DFT results

* a-SiO2 with F at an areal density of 4.1 × 10¹⁴ cm⁻², etch step (*O)SiF3 + HF(g) + HF(g) → *OH + HF(g) + SiF4(g) (HF breaking the last Si-O back bond, with a second HF as the proton's relay; once the site has reacted with 1 HF), reaction site: Si, initial bonds to F: 1.56, 1.57 and 1.57 Å, to O: 1.61 Å, bond broken: 1.61 Å, cell area: 1.45 nm²: r2SCAN+rVV10 (remark: one patch of a glass that a learned potential made; one site of one small amorphous model; the surface is metastable, as it has a lower form) zero-point contribution to the activation barrier measured from the adsorbed reactant -0.08 eV, transition-state ZPVE relative to that of the separated reactants 0.08 eV, E_coads(with ZPE) − E_coads(without ZPE) for both molecules before reaction 0.16 eV, ΔE_ZPE (separated reactants → separated products) 0.05 eV
* H-covered Si(001)-(2×1) with rebonded SB step edges, apart from the reacting sites, reaction NH3(g) → NH2* + H* (dissociative adsorption) at the two atoms of the upper terrace's last dimer (bare Si and bare Si), 4.73 nm² simulation cell: r2SCAN+rVV10 ZPE contribution to the surface reaction barrier Ea, referenced to the adsorbed reactant -0.21 eV, change in the transition-state energy on including ZPE, versus separated reactants -0.07 eV, zero-point energy correction to the adsorption energy before reaction 0.14 eV, change in zero-point energy from the separated reactants to the product -0.02 eV
* Cl-covered Si0.5Ge0.5(001)-2×1, strained to the lattice of Si (−2.0%), reaction SiCl2(g) + Cl* → SiCl3* (insertion in a surface bond) at a surface Si atom, 2.36 nm² cell: r2SCAN+rVV10 (remark: one random arrangement of the alloy) ZPE contribution to the surface reaction barrier Ea, referenced to the adsorbed reactant 0.00 eV, change in the transition-state energy on including ZPE, versus separated reactants 0.02 eV, zero-point energy correction to the adsorption energy before reaction 0.02 eV, change in zero-point energy from the separated reactants to the product 0.07 eV
* otherwise clean Ge(001)-2×1 with in-plane strain ε∥ = −1.5%, reaction H* + H* → H2(g) (recombinative desorption) at neighbouring atoms of two dimers in one row (Ge-H and Ge-H), 2.48 nm² simulation cell: r2SCAN+rVV10 change in activation barrier due to zero-point energy -0.11 eV, change in the reaction energy on including ZPE, with the products fully separated -0.13 eV